First-principles data

With RPBE, we obtain for Sb segregant at the coincidence interface between Cu(111) and β-Si₃N₄(0001) (areal solute density 1/0.50 nm⁻², commensurate 9:1 surface cells, θ = 0°, ε(Si₃N₄) = -0.3%, -0.3%) (remark: the same calculation in r2SCAN missed its lab check; an idealized interface, with no sites tried inside the Si3N4; the conductor would break within itself first; the fracture surfaces are metastable; includes a transfer of charge that parted faces wouldn't have) a Rice-Wang change in work of separation per solute atom, solute on the Si₃N₄ fracture surface (negative if embrittling) of -0.15 eV.

Calculations on gaseous Ir(EtCp)(C2H4)2⁻ (doublet, anion of: (ethylcyclopentadienyl)bis(ethylene)iridium) with ωB97X-D3(BJ) (remark: the ion is at best metastable) yield a minimum center–ligand bond length r(Ir–C) of 2.066 Å, a longest centre–ligand distance r_max(Ir–C) of 2.766 Å, a C2H4-Ir-C2H4 angle of 100 degrees, a smallest C2H4-Ir-EtCp angle of 128 degrees and a largest C2H4-Ir-EtCp angle of 132 degrees.

With r²SCAN+rVV10, we obtain for the reaction Zr-O + H2 → Zr-H + H-O of one molecule with one Zr-O bond in amorphous ZrO2 (at one 2.13 Å bond picked as typical, with the attacked Zr bonded to 6 O, and the leaving O to 3 Zr at angles of 110° and 143° to the bond, before the molecule comes) (remark: a learned potential made the glass) a Bader effective charge of the Zr being attacked of 2.65 e and a net Bader charge on the departing O of -1.28 e.

With DFT-r2SCAN, we obtain for wurtzite GaN alloyed with Sc at 4.17% of the cation sites (unstressed single-domain crystal, disorder represented by a single Ga₄₆Sc₂N₄₈ quasirandom cell) (remark: the same calculation in r2SCAN+rVV10 missed its lab check) a piezoelectric modulus d33 of 2.9 pm/V, a piezoelectric modulus d31 of -1.5 pm/V, a piezoelectric modulus d15 of -3.0 pm/V and a clamped-film piezoelectric coefficient d33,f along c of 2.15 pm/V.

With PBEsol on HSE06 geometries, we obtain for a pair made of a Zn substitutional and a N substitutional in diamond cubic silicon (Fd3̄m, No. 227) (charge 0, spin 1/2, about Cs symmetry, nucleus: Si with 3 Si at 2.32 to 2.36 Å and 1 Zn at 2.48 Å, with the most spin, mean of 2 alike) a Voronoi spin population of the atom of 0.109 electrons.

With transition-state theory on optB88-vdW//r²SCAN+rVV10 (no better than guessing on published processes), we obtain for the initial uptake of MoO2Cl2 after the inhibitor bis(dimethylamino)dimethylsilane (100 Pa; a full layer wherever it stays) on Mo(110) (clean) vs. a-SiO₂ (4.1 OH nm⁻²) (10 Pa precursor partial pressure) (remark: r2SCAN+rVV10 missed its lab check on sticking probabilities; first steps on ideal surfaces, not a film's selectivity; one patch of a glass that a learned potential made; the slab has a lower form; this approach missed its lab check on selectivity; uptake on Mo(110) is rough) a log10 uptake rate on Mo(110) minus log10 uptake rate on SiO₂ at 250 °C of 4.6.

Calculations on the reaction H2 → H* + H* on Cu₂O(100) with bridging OH at an areal density of 5.6/nm², standing in for copper's native oxide (1.43 nm² periodic slab model) with rev-vdW-DF2//r²SCAN+rVV10 (remark: not checked against measurements) yield a reaction energy to the adsorbed products, relative to the separated reactants of 0.05 eV.

With BEEF-vdW on rev-vdW-DF2 geometries, we obtain for an ordered monolayer of the phosphonic acid C8H19O3P (R-PO(OH)2 → RPO3H* + ½ H2, R = octyl) on bare Mo(110) surface (3.58 molecules/nm², 1 per cell) (remark: not checked against measurements) a SAM formation energy per molecule vs the unfunctionalized surface and gas-phase precursor (negative if exothermic) of -2.80 eV and a work function Φ of the uncoated substrate of 4.79 eV.

With DFT-PBEsol, we obtain for dizirconium silicide (I4/mcm, No. 140) (remark: not checked against measurements) an areal ballistic conductance for transport normal to the (001) plane of 0.531 ×10¹⁵ S/m², an areal ballistic conductance for transport normal to the (100) plane of 0.330 ×10¹⁵ S/m², an areal ballistic conductance for transport normal to the (110) plane of 0.324 ×10¹⁵ S/m², an areal ballistic conductance for transport normal to the (101) plane of 0.481 ×10¹⁵ S/m², an areal ballistic conductance for transport normal to the (111) plane of 0.447 ×10¹⁵ S/m² and a direction-averaged specific Sharvin conductance of 0.416 ×10¹⁵ S/m².

With CCSD(T)//ωB97X-D3(BJ), we obtain for the gas-phase dissociative ionization e⁻ + PH2(vinyl) → PH2⁺ + C2H3 + 2 e⁻ (remark: not checked against measurements) an E_th (thermochemical, 0 K) of 13.20 eV.

Calculations on an O atom (bonded to 1 In and 3 Zn; 2.68 Å from the defect) at interstitial H (charge -1; as H on metal; nearest metals Zn at 1.6 Å, Zn at 1.7 Å, Zn at 2.6 Å, Zn at 2.6 Å and Zn at 2.8 Å) in amorphous In-Zn-O with In:Zn = 1:3 with DFT-r2SCAN (remark: not checked against measurements; a learned potential made the glass; usually not the lowest form at this charge; includes a lasting rearrangement of the glass; without the cell's charged background, about 0.2 eV higher per unit of positive charge; with the core hole its sign may differ) yield an initial-state O 1s core-level shift (CLS) from the mean O binding energy in the defect-free film of -0.01 eV and an initial-state O 1s core-level binding energy shift relative to the same atom in the defect-free structure of -0.12 eV.

With PBE0-D3(BJ) on r²SCAN+rVV10 geometries, we obtain for the reaction Ge-O + H2O → Ge-OH + H-O of one molecule with one Ge-O bond in amorphous GeO2 (at one 1.75 Å bond picked as typical, with the attacked Ge bonded to 4 O, and the leaving O to 2 Ge at an angle of 132° to the bond) (remark: not checked against measurements; a learned potential made the glass; other bonds change too) a ΔE(free molecule + empty glass → pre-reaction complex) of -0.54 eV.

With r²SCAN+rVV10, we obtain for the reaction O-H* + Hf(OtBu)4 → O-Hf(OtBu)3* + tBuOH (Hf(OtBu)4 = tetrakis(tert-butoxo)hafnium) on amorphous Ta₂O₅ surface bearing 4.7 OH groups per nm² (1.27 nm² periodic slab model) (remark: crowded by its periodic images; one patch of a glass that a learned potential made; the slab has a lower form) a H–O separation at the saddle point for the bond that forms of 1.29 Å, a Hf–O separation at the saddle point for the bond that forms of 2.08 Å, an O–H separation at the saddle point for the bond that breaks of 1.16 Å, a Hf–O separation at the saddle point for the bond that breaks of 2.11 Å, a lower limit on the imaginary-mode wavenumber at the TS of 286 cm⁻¹ and a ZPE correction to the transition-state energy, relative to the separated reactants of 0.01 eV.

With scalar-relativistic Hartree-Fock, we obtain for the isolated neutral Ne–Au diatomic system (lowest state found, E(AB) − E(A) − E(B)) (remark: not checked against measurements) a potential energy of interaction with the atoms 0.25 Å apart of 7585.8 eV, a potential energy of interaction with the atoms 0.3 Å apart of 4856.8 eV, a potential energy of interaction with the atoms 0.35 Å apart of 3261.8 eV, a potential energy of interaction with the atoms 0.4 Å apart of 2281.0 eV, a potential energy of interaction with the atoms 0.45 Å apart of 1637.2 eV and a potential energy of interaction with the atoms 0.5 Å apart of 1193.5 eV.

With harmonic transition-state theory on rev-vdW-DF2, we obtain for the dissociation of adsorbed CF₃ into adsorbed CF₂ and F on Co(0001) (remark: this method missed its lab check on barriers) a log10 k_fwd (s⁻¹) at 200 °C of 10.9, a log10 k_fwd (s⁻¹) at 300 °C of 11.2, a log10 k_fwd (s⁻¹) at 400 °C of 11.5 and a log10 of the reverse rate coefficient in s⁻¹ per surface site at 300 °C, for unit coverages of the reacting species of 5.3.

With r²SCAN ΔSCF on r²SCAN+rVV10 geometries, we obtain for a surface Cu atom (bonded to 9 Cu, and to Ge of the adsorbate; 0.1 Å below the adsorbate-free surface's top heavy atom) beside intact adsorbed GeF4 on clean Cu(111) surface (coverage 1.14 × 10¹⁴ cm⁻²) (remark: its lab check passed, but had no case like this; at best metastable, as a reacted form is lower) a Cu 2p3/2 binding energy (referenced to the Fermi level, calibrated to one measured line) of 932.98 eV, a Cu 2p3/2 CLS relative to the substrate component of 0.18 eV, an initial-state component of the Cu 2p3/2 binding energy shift with respect to the substrate line of 0.25 eV and a screening component of the substrate-referenced copper 2p3/2 binding-energy shift of -0.07 eV.

Calculations on 4H-SiC (P63mc) with In on 6.25% of the Si sites (3.0×10²¹ cm⁻³) (periodic array of neutral dopants, site beside 4 C (hexagonal), at the undoped r2SCAN lattice, site symmetry 3m, no spin-orbit coupling) with HSE06 on r²SCAN geometries (remark: not checked against measurements; another form is close in energy, and other methods may prefer it; its carriers are neither clearly free nor bound) yield a minority-spin energy shift of the lowest split CBM component (doped minus undoped) of -0.046 eV, a minority-spin CB edge spectral weight in the lowest split component of 22 %, a doping-induced energy shift of the second-lowest CBM sublevel, minority spin of 0.127 eV, a minority-spin spectral weight carried by the second-lowest level arising from the splitting of the conduction band minimum (CBM) of 30 %, a shift on doping of the third-lowest level into which the conduction band edge splits (minority spin) of 0.407 eV and a spectral weight of the third-lowest level into which the conduction band edge splits (minority spin) of 30 %.

Calculations on monoclinic (P21/c) HfO2 with Si on 6.25% of the cation sites, with the dopants filling adjacent cation planes in turn, normal to the polar phase's c axis (stress-free, Hf30Si2O64 cell) with DFT (LDA) yield an average clamped static dielectric constant of 17.7, an ε_min^S (static, smallest principal value) of 14.8, a middle eigenvalue of the static dielectric tensor at fixed strain of 17.8 and a greatest principal value of the static relative permittivity tensor at zero strain change of 20.6.

With LAK on r²SCAN geometries, we obtain for an H that isn't a hydroxyl's at an O vacancy holding one H (charge 0; with one electron trapped on metals) in melt-quenched amorphous InGaZnO₄ (quench rate 270 K/ps) (remark: not checked against measurements; a learned potential made the glass; such forms are almost never the stable ones; some sites may ionize in a larger cell; some sites aren't minima in HSE06) an average isotropic ¹H hyperfine coupling constant over 11 sites of 29 MHz, an A_iso(¹H) (min. of 11 sites) of 5 MHz, an isotropic part of the ¹H hyperfine tensor (highest value among 11 sites) of 125 MHz and a spread (1 s.d.) of the isotropic hyperfine constant a_iso of ¹H among 11 sites of 35 MHz.

With ωB97M-V//ωB97X-D3(BJ), we obtain for the gas-phase atomization of PBr to P + Br (remark: not checked against measurements) a bond dissociation energy at 0 K of 2.75 eV.

Calculations on the wet chemical oxidation of the Si-Si bond of Si(SiH₃)₂(OH)-SiH₃ (Si cluster model) with aqueous Br₂ (oxidation by a one-step mechanism, 1 mol dm⁻³ etchant, 3 explicit water molecules added) with PBE0-D3(BJ)/SMD//B3LYP-D4 (remark: this method missed its lab check) yield a ΔG‡ at 25 °C (maximum rise in G from the reactants or any prior minimum) of 51.5 kJ mol⁻¹ and a log10(k_Eyring/s⁻¹) per bond at 25 °C with 1 mol/L etchant of 3.8.

With RPBE//r²SCAN+rVV10, we obtain for the reaction Al* + 3 F* + 3 CH3SH(g) → Al(SCH3)3(g) + 3 HF(g) at the added Al atom (originally bonded to 5 F) on α-AlF3(01-12) with one added AlF3 unit (1.92 nm² cell) (remark: r2SCAN+rVV10 missed its lab check on which materials etch) an overall reaction energy per removed atom of 4.04 eV.

With rev-vdW-DF2//r²SCAN+rVV10, we obtain for amorphous SiO₂ bearing 4.1 Si-CH₃ per nm², with adsorbed F₂ (adsorbed as the whole molecule, 0.69 per square nanometre) (remark: not checked against measurements; one small patch, and a learned potential made the glass; at best metastable, as a reacted form is lower in r2SCAN+rVV10) an E_slab+ads − E_slab − E_ads,free of -0.15 eV.

Calculations on the nitrogen-on-oxygen substitutional defect in amorphous indium-gallium-zinc oxide (In:Ga:Zn molar ratio of 2:2:1) (parent site O, CN = 4: Zn (1.91 Å), In (2.14, 2.18, 2.25 Å)) with DFT-r2SCAN (remark: a learned potential made the glass; not checked against measurements, and a related check on crystals missed; a single hole may be bound too weakly; one site in one model) yield a (+/0) CTL below the CBM of 0.69 eV, a (0/-) CTL below the CBM of 0.38 eV, a (+/0) CTL above the VBM of 0.79 eV and a (0/-) CTL above the VBM of 1.11 eV.